* CaPbAl₄S₈ in #89: PBE hole mass (harmonic mean over directions) 1.348 m_e
* ScB₄N₅ in #160: WC hole mass (harmonic mean over directions) 0.757 m_e
* Mg2CdZnO4 in Pm: AM05 hole mass (harmonic mean over directions) 0.835 m_e, shear modulus (Hill average) 34.62 GPa, Young's modulus (Hill average) 94.69 GPa, Poisson's ratio (Hill average) 0.368, longitudinal speed of sound in a polycrystal 5.966 km/s
* Li₂TaNbO₆ in #5, +2% uniaxial strain along [001]: rSCAN (remark: doubtful) hole mass (harmonic mean over directions) 1.564 m_e
* Zr₄Co₄Sb₃As in #215: PBEsol hole mass (harmonic mean over directions) 1.339 m_e
* LiBiZr2O6 in C2/m: LDA (remark: doubtful) hole mass (harmonic mean over directions) 1.950 m_e
* cubic perovskite CaSnO3 in Pm-3m: r2SCAN (remark: doubtful) hole mass (harmonic mean over directions) 1.034 m_e
* Zn₂GaAl₃O₈ in #8, +0.75% biaxial strain in the (001) plane: PBE (remark: doubtful) hole mass (harmonic mean over directions) 1.484 m_e
* In₂PO₅ in #2, -0.5% biaxial strain in the (001) plane: PBEsol (remark: doubtful) hole mass (harmonic mean over directions) 2.198 m_e
* LaSi₂TaO₈ in #119: PBE (remark: doubtful) hole mass (harmonic mean over directions) 1.365 m_e
* ordered Sc₀.₅In₀.₅N in #12, +3% biaxial strain in the (001) plane: PBEsol hole mass (harmonic mean over directions) 0.578 m_e, energy relative to the unstrained cell 20.33 meV/atom, mean in-plane stress, positive in tension 8.610 GPa
* SiCO4 in Cmmm: rev-vdW-DF2 hole mass (harmonic mean over directions) 1.576 m_e
* In₂CdMnCl₆ in #146: PBEsol hole mass (harmonic mean over directions) 1.455 m_e, largest spin moment on one atom 4.386 μB
* ScAlBN3 in P3m1: PBE hole mass (harmonic mean over directions) 1.296 m_e
* ordered Cd₀.₅Zn₀.₅Te in #160, +3.38% shear strain between [1-100] and [11-20]: GLLB-SC hole mass (harmonic mean over directions) 0.225 m_e
* BiSc₂AlO₆ in #146, on the lattice of BiFe2AlO6: revTPSS hole mass (harmonic mean over directions) 3.334 m_e